DFT results

MACE-MPA-0 (machine-learned potential) gives CuPTe₃ in P4₂/mnm (-2.25% biaxial strain in the (001) plane) an average volume per atom of 28.5 Å3/atom.